Computed values

## (2×2)-O/Ru(0001) (0.25 ML, hcp hollow), C atom (bonded to 2 H and 2 C; one of 2 alike) of intact adsorbed BuOH, adsorbate coverage of 0.99 per nm²
PBEsol ΔSCF on r2SCAN+rVV10 geometries results
remark: its lab check passed, but had no case like this; the hole is probably overscreened in this small cell
BE(C 1s) relative to the Fermi edge with single-line experimental calibration: 284.56 eV

## SiO2(101) (α-cristobalite, single SiOH: 4.9 nm⁻²), C atom (in C7H12HfN; bonded to H, 2 C and Hf; one of 5 alike) of the adsorbed product of the step O-Hf(C5H5)(NMe2)2* + H2 → O-HfH(C5H5)(NMe2)* + HNMe2 (earlier: HfCp(NMe2)3 binds at O-H and loses NMe2 as HNMe2), adsorbate coverage of 0.61 per nm²
HSE06 ΔSCF on r2SCAN+rVV10 geometries results
remark: its lab check passed, but had no case like this; the product may have lower forms
C 1s binding energy (referenced to the vacuum level of the adsorbate-free surface, calibrated to one measured line): 290.41 eV

## pristine Ir(111), C atom (in C4O4W; bonded to O and W, and to Ir of the surface) of reacted W(CO)6 (split into C4O4W (on Ir) and 2 × CO (on Ir)), adsorbate coverage of 0.98 per nm²
r2SCAN ΔSCF on r2SCAN+rVV10 geometries results
remark: its lab check passed, but had no case like this; other products may be lower
BE(C 1s) relative to the Fermi edge with single-line experimental calibration: 285.42 eV

## Mo(110) with half a monolayer of O adsorbed at three-fold hollows in a (2×1) pattern, C atom (in C3H9Si; bonded to 3 H and Si; one of 3 alike) of reacted SiHMe3 (split into C3H9Si (on O) and H (on Mo)), adsorbate coverage of 0.89 per nm²
PBEsol ΔSCF on r2SCAN+rVV10 geometries results
remark: its lab check passed, but had no case like this; other products may be lower
BE(C 1s) relative to the Fermi edge with single-line experimental calibration: 284.11 eV

## amorphous HfO2 with a surface OH density of 6.7 nm⁻², C atom (bonded to 3 H and Si; one of 3 alike) of intact adsorbed SiHMe3, adsorbate coverage of 0.84 per nm²
PBEsol ΔSCF on r2SCAN+rVV10 geometries results
remark: its lab check passed, but had no case like this; one small patch, and a learned potential made the glass
C 1s binding energy (referenced to the vacuum level of the adsorbate-free surface, calibrated to one measured line): 289.04 eV

## bare (010) surface of NiSi (space group Pnma, b < a and b < c), C atom (bonded to 2 O and C, and to Si of the surface) of intact adsorbed acetic acid, adsorbate coverage of 0.89 per nm²
r2SCAN ΔSCF on r2SCAN+rVV10 geometries results
remark: its lab check passed, but had no case like this; the thin slab distorts; the surface is metastable, as it has a lower form; at best metastable, as a reacted form is lower
BE(C 1s) relative to the Fermi edge with single-line experimental calibration: 286.84 eV

## bare (110) face of RuAl, C atom (bonded to 3 H and N; one of 4 alike) of intact adsorbed SiMe2(NMe2)2, adsorbate coverage of 1.00 per nm²
r2SCAN ΔSCF on r2SCAN+rVV10 geometries results
remark: its lab check passed, but had no case like this; the hole is probably overscreened in this small cell
BE(C 1s) relative to the Fermi edge with single-line experimental calibration: 285.91 eV

## adsorbate-free Si(100) with buckled Si-Si dimers in a p(2×2) arrangement, C atom (in C3H9Si; bonded to 3 H and Si; one of 3 alike) of reacted SiMe3F (split into C3H9Si (on Si) and F (on Si)), adsorbate coverage of 0.85 per nm²
r2SCAN ΔSCF on r2SCAN+rVV10 geometries results
remark: its lab check passed, but had no case like this; other products may be lower
C 1s binding energy (referenced to the vacuum level of the adsorbate-free surface, calibrated to one measured line): 289.07 eV

## bare α-Al2O3(0001), C atom (bonded to 2 F and C, and to O of the surface) of intact adsorbed hexafluorobutadiene, coverage 0.73 per nm²
r2SCAN ΔSCF on r2SCAN+rVV10 geometries results
remark: its lab check passed, but had no case like this
C 1s binding energy (referenced to the vacuum level of the adsorbate-free surface, calibrated to one measured line): 296.72 eV